compound & space group & system & method & electronic density of states near the Fermi level (within about 0.4 eV) [states/eV per atom] \\
\hline
Zr2TiC3 & I4/mmm & - & r²SCAN & 0.136 \\
hexagonal Hf₂Zr₇ & P6̄2m, hexagonal & niobium-on-hafnium substitution (Nb_Hf), 1 out of 6 & optPBE-vdW & 1.226 \\
hexagonal BaAgBi & P6̄m2, hexagonal & arsenic-on-bismuth substitution (As_Bi), 12.5% As doping & r²SCAN & 0.151 \\
Ba2IrO6 & P63mc & - & HSE06 & 0.505 \\